Simulation summary

Ga2Zn3Se6 (R3, No. 146), (10-10) in-plane biaxial strain of +2%, no out-of-plane cell relaxation by DFT (PBEsol) (remark: doubtful: two programs disagree under PBEsol) => hole conductivity effective mass (directional harmonic mean) 0.367 m_e
ordered In0.4Ga0.6As (Imm2, No. 44) by LAK => hole conductivity effective mass (directional harmonic mean) 0.095 m_e
ordered Cd0.5Zn0.5Te0.25S0.75 (Cm, No. 8) by DFT (PBEsol) => hole conductivity effective mass (directional harmonic mean) 0.244 m_e
CuAgK2Te2 (P-6m2, No. 187) by r2SCAN meta-GGA => hole conductivity effective mass (directional harmonic mean) 0.192 m_e, Hill shear modulus 17.38 GPa, polycrystalline Young's modulus (Hill) 43.42 GPa, elastic stiffness coefficient c11 79.46 GPa, elastic stiffness coefficient c12 34.58 GPa
GaFeI6 (Cm, No. 8) by r2SCAN+D3(BJ) => hole conductivity effective mass (directional harmonic mean) 1.141 m_e, largest atomic spin magnetic moment 3.691 μB
Zn5Be2S7 (R3m, No. 160), +3% (0001) biaxial strain by r2SCAN meta-GGA => hole conductivity effective mass (directional harmonic mean) 0.581 m_e, strain energy 16.26 meV per atom, average in-plane stress (tensile positive) 4.586 GPa
Ga2B4As3Sb3 (P3m1, No. 156) by r2SCAN+rVV10 => hole conductivity effective mass (directional harmonic mean) 0.189 m_e
HgZn2S2Te (I-4m2, No. 119), external pressure of 3 GPa by LMBJ => hole conductivity effective mass (directional harmonic mean) 0.357 m_e
ZnGeF6 (P-31c, No. 163) by OFR2 (remark: doubtful) => hole conductivity effective mass (directional harmonic mean) 4.723 m_e
ZrBi3AuNa2S8 (C2/m, No. 12) by r2SCAN meta-GGA => hole conductivity effective mass (directional harmonic mean) 0.347 m_e
AuBGeS4 (I-4, No. 82), constrained to the AgBGeS4 lattice by vdW-DF-cx => hole conductivity effective mass (directional harmonic mean) 1.533 m_e
ordered YTa0.5Nb0.5N2O (Pm, No. 6) by DFT (PBEsol) => hole conductivity effective mass (directional harmonic mean) 0.909 m_e
wurtzite GaAs (P63mc), +1.5% biaxial strain in the (11-20) plane by r2SCAN meta-GGA => hole conductivity effective mass (directional harmonic mean) 0.111 m_e, strain energy 4.831 meV per atom, average in-plane stress (tensile positive) 2.342 GPa [observed: unstrained GaAs (phase not stated): hole mass 0.082 m_e (4 K)]
AlNaSiSe4 (I-4, No. 82), constrained to the AgAlSiSe4 lattice by SCAN (remark: doubtful) => hole conductivity effective mass (directional harmonic mean) 1.367 m_e
C2As2F12N2Te4 (P2_1/c, No. 14), external pressure of 4 GPa by r2SCAN+D4 (remark: doubtful) => hole conductivity effective mass (directional harmonic mean) 1.980 m_e
C22H18N4O6S2 (P2_1/c, No. 14) by rVV10 (remark: doubtful) => hole conductivity effective mass (directional harmonic mean) 3.662 m_e
2H-WTe2 (P63/mmc), at 1 GPa by rev-vdW-DF2 (remark: doubtful: two programs disagree under rev-vdW-DF2) => hole conductivity effective mass (directional harmonic mean) 0.457 m_e
GeI2 (P6_3mc, No. 186), constrained to the GeAt2 lattice by DFT-LDA => hole conductivity effective mass (directional harmonic mean) 1.591 m_e
HfSn2PtSe8 (P3m1) by r2SCAN+rVV10 => hole conductivity effective mass (directional harmonic mean) 1.358 m_e
C10H14MgN4O8 (P-1, No. 2), external pressure of 1 GPa by r2SCAN+D3(BJ) (remark: doubtful) => hole conductivity effective mass (directional harmonic mean) 9.075 m_e
NbRb3O4 (I-42m, No. 121) by AM05 => hole conductivity effective mass (directional harmonic mean) 3.888 m_e
C6Br8O4 (P-1, No. 2), external pressure of 3 GPa by r2SCAN+D3(BJ) (remark: doubtful) => hole conductivity effective mass (directional harmonic mean) 2.060 m_e
GaBa2O3Br (P4/nmm, No. 129), external pressure of 3 GPa by DFT (PBEsol) => hole conductivity effective mass (directional harmonic mean) 1.988 m_e
C12H4Cl4S4 (P2_1/c, No. 14), external pressure of 3 GPa by r2SCAN+D3(BJ) (remark: doubtful) => hole conductivity effective mass (directional harmonic mean) 4.518 m_e